monoclinic Be₂Zn₃SeSTe₃ in Pm, #6 by DFT-PBEsol (remark: doubtful: it includes the strain energy of another functional's geometry) → E_mix (ref. Be₂Zn₃Se₂Te₃ and Be₂Zn₃S₂Te₃, both Cm) 0.536 meV atom⁻¹